DFT results

harmonic transition-state theory on RPBE//rev-vdW-DF2 predicts that Ni(CH2CHCH2)2* → Ni(CH2CHCH2)* + CH2CHCH2* on the (111) face of NiSi, Ni/Si-terminated, with 5.2 Cl nm⁻² preadsorbed (1.16 nm² surface supercell) (remark: the layer rearranges into a higher form than its reference, and a lower one may exist; the search may have missed a lower arrangement of the layer; may be too fast, as any rise to the separated fragments isn't counted) has a log10 of the reaction probability per collision from the gas (300 °C, if the layer doesn't block it) of -11.8.

harmonic transition-state theory on RPBE//rev-vdW-DF2 gives the reaction IrCp(CO)2* → IrCp(CO)* + CO* on Ir(111) precovered with 3.7 NH per nm² (1.61 nm² surface supercell) (remark: the layer has a lower arrangement that the search missed; the search may have missed a lower arrangement of the layer; may be too fast, as any rise to the separated fragments isn't counted) a log10 of the reaction probability per collision from the gas (300 °C, if the layer doesn't block it) of -5.1.

harmonic transition-state theory on RPBE//rev-vdW-DF2 predicts that the reaction Al(CH3)2Cl* → Al(CH3)2* + Cl* on Al-terminated γ-TiAl(110) precovered with 3.7 CH3CH(CH3)O per nm² (1.37 nm² surface supercell) (remark: the layer rearranges into a higher form than its reference, and a lower one may exist; the search may have missed a lower arrangement of the layer; any barrier to entering the layer is left out; no saddle, as the path falls straight to the products; may be too fast, as any rise to the separated fragments isn't counted) has a log10 of the reaction probability per collision from the gas (300 °C, if the layer doesn't block it) of -21.2.

harmonic transition-state theory on RPBE//rev-vdW-DF2 gives the reaction Pt(CH3)3(Cp)* → Pt(CH3)2(Cp)* + CH3* on Pt(111) a log10 of the reaction probability per collision from the gas (300 °C) of -18.1.

harmonic transition-state theory on optB88-vdW//rev-vdW-DF2 predicts that the reaction Mo(PhMe)2* → Mo(PhMe)* + PhMe* on Mo(110) precovered with 1.1 PhMe per nm² (1.75 nm² surface supercell) (remark: the same calculation in rev-vdW-DF2 missed its lab check on clean surfaces' barriers; the barrier may be far too high, as the path may not begin at the reactant's lowest pose; the path may rise further; any barrier to entering the layer is left out; only an estimate, as no saddle converged; may be too fast, as any rise to the separated fragments isn't counted) has a log10 of the reaction probability per collision from the gas (300 °C, if the layer doesn't block it) of 0.0.

harmonic transition-state theory on RPBE//rev-vdW-DF2 gives SiH2I2* → SiH2I* + I* on a RuSi(110) slab (CsCl type, Ru/Si-terminated) with a preadsorbed Si coverage of 14.4 nm⁻² (0.97 nm² surface supercell) a log10 of the reaction probability per collision from the gas (300 °C) of -14.2.

harmonic transition-state theory on RPBE//rev-vdW-DF2 gives the reaction Sc(acac)3* → Sc(acac)2* + acac* on Al/Sc-terminated Al3Sc(111) precovered with 3.4 C2H5 per nm² (2.03 nm² cell, acac: acetylacetonate) (remark: DFT didn't follow the whole path; may be too fast, as any rise to the separated fragments isn't counted) a log10 of the reaction probability per collision from the gas (300 °C, if the layer doesn't block it) of -44.2.

harmonic transition-state theory on RPBE//rev-vdW-DF2 gives the hfac (hexafluoroacetylacetonate) H-loss step Rh(hfac)(CO)2* → Rh(CF3C(O)CC(CF3)O)(CO)2* + H* on Rh(111) precovered with 4.5 C2H5 per nm² (1.57 nm² cell, hfac: hexafluoroacetylacetonate) (remark: the barrier may be too high, as the path starts above the reactants' lowest state; may be too fast, as any rise to the separated fragments isn't counted) a log10 of the reaction probability per collision from the gas (300 °C, if the layer doesn't block it) of -35.7.

harmonic transition-state theory on optB88-vdW//rev-vdW-DF2 predicts that the decomposition of adsorbed SiH2Cl2 to adsorbed SiH2Cl and adsorbed Cl on silicon-terminated tetragonal WSi2(112) with 8.0 preadsorbed chlorine atoms per square nanometer (1.24 nm² surface supercell) (remark: the same calculation in rev-vdW-DF2 missed its lab check on clean surfaces' barriers; the layer has a lower arrangement that the search missed; the barrier may be too high, as the path starts above the reactants' lowest state; the surface itself rearranges; counts from the reactant's rearranged layer; the top may be too high, as its layer is in a higher form than the reactant's; may include a further rebuilding of the surface) has a log10 of the reaction probability per collision from the gas (300 °C, if the layer doesn't block it) of -19.6.

harmonic transition-state theory on r2SCAN+rVV10//rev-vdW-DF2 predicts that the reaction Ru(Me-amd)2(CO)2* → Ru(CH3NC(CH3)NCH2)(Me-amd)(CO)2* + H* on Al-terminated RuAl(100) precovered with 2.5 CH3 per nm² (1.61 nm² cell, Me-amd: N,N'-dimethylacetamidinate) (remark: the same calculation in rev-vdW-DF2 missed its lab check on clean surfaces' barriers; the barrier may be far too high, as the path may not begin at the reactant's lowest pose; any barrier to entering the layer is left out; may be too fast, as any rise to the separated fragments isn't counted) has a log10 of the reaction probability per collision from the gas (300 °C, if the layer doesn't block it) of 0.0.

harmonic transition-state theory on RPBE//rev-vdW-DF2 gives the dissociation of adsorbed RuOF4 into adsorbed RuF4 and O on CH3-precovered Ru(0001) (5.9 CH3 per nm²) (1.02 nm² surface supercell) (remark: any barrier to entering the layer is left out; may be too fast, as any rise to the separated fragments isn't counted) a log10 of the reaction probability per collision from the gas (300 °C, if the layer doesn't block it) of 0.0.

harmonic transition-state theory on RPBE//rev-vdW-DF2 gives the reaction AlH(CH3)2* → Al(CH3)2* + H* on Al/Ni-terminated NiAl(110) precovered with 3.0 (EtCp) per nm² (1.64 nm² cell) (remark: the layer rearranges into a higher form than its reference, and a lower one may exist; any barrier to entering the layer is left out) a log10 of the reaction probability per collision from the gas (300 °C, if the layer doesn't block it) of -3.6.